Computed values

At the PBEsol at r2SCAN's lattice level, a N substitutional on O neighboring a Ga substitutional on Al in θ-aluminum oxide (space group #12) (defect charge -1, O site with coordination number 4, local symmetry Cs) shows a length of the defect's N-Ga bond of 1.805 Å.